Calculated properties

Formula  System  Theory  Remark  Result
an isolated pair of neutral Fe and Mo atoms  lowest electronic state found, spin-unrestricted  scalar-relativistic r2SCAN  -  ⟨S**2⟩ at r = 1.2 Å 2.34; ⟨S**2⟩ at r = 1.3 Å 2.31; ⟨S**2⟩ at r = 1.4 Å 2.23; ⟨S**2⟩ at r = 1.5 Å 2.16; ⟨S**2⟩ at r = 1.6 Å 2.11; ⟨S**2⟩ at r = 1.8 Å 3.11
near-interface regular oxygen atom, a-HfO₂ on a-InGaZn₄O₇  5.4 Å into the amorphous HfO2 from interface 1, total charge +1, reaction: O-H → H on another O, sought towards the channel's middle  r2SCAN + harmonic transition-state theory  one path at one site in one model; only H's modes are counted, with one too many at the saddle; no tunnelling; not checked against measurements  ratio of reverse rate constants for H and D, kr(H)/kr(D), at 125 °C 2.5; ratio of reverse rate constants for H and D, kr(H)/kr(D), at 400 °C 1.7